Formula  Method  Result
In$_{0.1875}$Al$_{0.0625}$Ga$_{0.75}$Sb/Al$_x$Ga$_{1-x}$Sb (x = 0.4375) heterojunction on AlSb(110)  HSE06 with spin–orbit coupling  CBO (Al$_{0.4375}$Ga$_{0.5625}$Sb − In$_{0.1875}$Al$_{0.0625}$Ga$_{0.75}$Sb) 0.370 eV; VBO (In$_{0.1875}$Al$_{0.0625}$Ga$_{0.75}$Sb − Al$_{0.4375}$Ga$_{0.5625}$Sb) 0.194 eV; theoretical band gap of In$_{0.1875}$Al$_{0.0625}$Ga$_{0.75}$Sb 0.490 eV; theoretical band gap of Al$_{0.4375}$Ga$_{0.5625}$Sb 1.05 eV
In$_x$Ga$_{1-x}$P (x = 0.5625)/Al$_x$Ga$_{1-x}$As (x = 0.1875) heterojunction on GaAs(001)  HSE06 with spin–orbit coupling  CBO (Al$_{0.1875}$Ga$_{0.8125}$As − In$_{0.5625}$Ga$_{0.4375}$P) 0.0256 eV; VBO (In$_{0.5625}$Ga$_{0.4375}$P − Al$_{0.1875}$Ga$_{0.8125}$As) -0.327 eV; theoretical band gap of In$_{0.5625}$Ga$_{0.4375}$P 1.84 eV; theoretical band gap of Al$_{0.1875}$Ga$_{0.8125}$As 1.53 eV
In$_{0.6875}$Al$_{0.25}$Ga$_{0.0625}$Sb/In$_{0.5}$Al$_{0.25}$Ga$_{0.25}$Sb heterojunction on InSb(001)  HSE06 with spin–orbit coupling  CBO (In$_{0.5}$Al$_{0.25}$Ga$_{0.25}$Sb − In$_{0.6875}$Al$_{0.25}$Ga$_{0.0625}$Sb) -0.0384 eV; VBO (In$_{0.6875}$Al$_{0.25}$Ga$_{0.0625}$Sb − In$_{0.5}$Al$_{0.25}$Ga$_{0.25}$Sb) -0.0653 eV; theoretical band gap of In$_{0.6875}$Al$_{0.25}$Ga$_{0.0625}$Sb 0.320 eV; theoretical band gap of In$_{0.5}$Al$_{0.25}$Ga$_{0.25}$Sb 0.217 eV
Al$_x$Ga$_{1-x}$N (x = 0.75)/Al$_x$Ga$_{1-x}$N (x = 0.875) heterojunction on AlN(10$\bar{1}$0)  HSE06 with spin–orbit coupling  CBO (Al$_{0.875}$Ga$_{0.125}$N − Al$_{0.75}$Ga$_{0.25}$N) 0.188 eV; theoretical band gap of Al$_{0.75}$Ga$_{0.25}$N 4.99 eV; theoretical band gap of Al$_{0.875}$Ga$_{0.125}$N 5.30 eV